Simulation summary

MoYSbO₇ in R3̄, #148 by r²SCAN+rVV10 -> net spin moment 0.00 μB/atom
VLuO₃ in Pnma, #62 by r²SCAN+DMFT at 600 K, paramagnetic -> largest instantaneous local magnetic moment along one axis from DMFT 2.12 μB, max. long-lived local moment mz (DMFT, PM phase) 1.92 μB, Eg (DMFT, paramagnetic) 1.3 eV
RuNa₃O₄ in P2/c, #13, double counting: following, bands: pbesol, kelvin: 600 by PBEsol+DMFT at 600 K, paramagnetic -> Eg (DMFT, paramagnetic) 1.1 eV, max. long-lived local moment mz (DMFT, PM phase) 2.36 μB, largest instantaneous local magnetic moment along one axis from DMFT 2.67 μB
Cr₃TiEuAs₅ in P6₃mc, #186 by r²SCAN (remark: the magnetic order is undecided) -> net spin moment 0.94 μB/atom
KTlHg2Te4 in I-42m, (001) surface by r²SCAN+rVV10 -> surface energy per unit area 0.02 J m-2
CaRuSb2Te6 in P2/m by r²SCAN -> V/N 32.2 Å3/atom
Fe₄S₃ in P1̄, #2 by r²SCAN+rVV10 -> calculated density 4.27 g/cm^3, E_hull (compound itself excluded from the hull) 102 meV per atom, E_coh 4.49 eV per atom
NbPdO₄ in Imm2, #44 by r²SCAN -> V/N 14.7 Å3/atom